{"formula": "trigonal Ge2Se5Sn4Te", "sg": "No. 156", "xc": "PET-OMAD-S (machine-learned potential)", "remark": "without LO-TO splitting", "top optical phonon [cm-1]": 169}
{"formula": "monoclinic HgPb3Se6Sn2", "sg": "No. 12", "xc": "PET-MAD-S 1.6 (machine-learned potential)", "remark": "without LO-TO splitting", "top optical phonon [cm-1]": 139}
{"formula": "tetragonal Au3CrPt4", "sg": "No. 139", "xc": "MACE-MPA-0 (machine-learned potential)", "remark": "without LO-TO splitting", "top optical phonon [cm-1]": 191}
{"formula": "tetragonal Ge2Hf2Ta", "sg": "No. 127", "xc": "PET-OMat-S (machine-learned potential)", "remark": "without LO-TO splitting", "top optical phonon [cm-1]": 268}
{"formula": "orthorhombic CoPt6W", "sg": "No. 69", "xc": "EAM (force field)", "remark": "without LO-TO splitting", "top optical phonon [cm-1]": 207}
{"formula": "monoclinic Al3Zn7", "sg": "No. 12", "xc": "PBEsol", "remark": "without LO-TO splitting", "top optical phonon [cm-1]": 273}
{"formula": "monoclinic HKSn", "sg": "No. 11", "xc": "BEEF-vdW", "remark": "without LO-TO splitting", "top optical phonon [cm-1]": 1402}
{"formula": "rhombohedral AsF6Ir", "sg": "No. 148", "xc": "SevenNet-0 (machine-learned potential)", "remark": "without LO-TO splitting", "top optical phonon [cm-1]": 547}
{"formula": "monoclinic Al5As7Ga3P", "sg": "No. 6", "xc": "MACE-MPA-0 (machine-learned potential)", "remark": "without LO-TO splitting", "top optical phonon [cm-1]": 398}
{"formula": "tetragonal CoIrOs4Si2", "sg": "No. 115", "xc": "PBEsol", "remark": "without LO-TO splitting", "top optical phonon [cm-1]": 280}
{"formula": "rhombohedral Ag2InLa4Rh", "sg": "No. 166", "xc": "PET-OMAD-S (machine-learned potential)", "remark": "without LO-TO splitting", "top optical phonon [cm-1]": 124}
{"formula": "rhombohedral Ir3Zn4", "sg": "No. 166", "xc": "PBEsol", "remark": "without LO-TO splitting", "top optical phonon [cm-1]": 250}
{"formula": "tetragonal CoHf2", "sg": "No. 140", "xc": "HSE06", "remark": "without LO-TO splitting", "top optical phonon [cm-1]": 227}
{"formula": "PbTiH4", "sg": "R-3m", "xc": "vdW-DF-cx", "remark": "without LO-TO splitting", "top optical phonon [cm-1]": 1476}
{"formula": "rhombohedral Pb3Te4Zn", "sg": "No. 166", "xc": "PET-MAD-S 1.6 (machine-learned potential)", "remark": "without LO-TO splitting", "top optical phonon [cm-1]": 123}
{"formula": "trigonal Al4As3In2Sb3", "sg": "No. 156", "xc": "PBEsol", "remark": "without LO-TO splitting", "top optical phonon [cm-1]": 348}